Compound, Case, Functional, Remark, Nuclear quadrupole coupling constant C_Q of ¹⁷O [MHz], Asymmetry parameter of the nuclear quadrupole interaction
a-InGaZnO₄ at a low density of 5.24 g/cm³, "O atom (bonded to 1 In, 1 Ga and 2 Zn; 2.87 Å from the defect) at an O vacancy (charge +2; the missing O was bonded to 1 In, 1 Ga and 2 Zn; nearest metals In at 2.3 Å, Zn at 2.4 Å, Zn at 2.5 Å, Ga at 2.8 Å and Zn at 3.4 Å)", r2SCAN, such values missed their lab check; a learned potential made the glass, 3.27, 0.81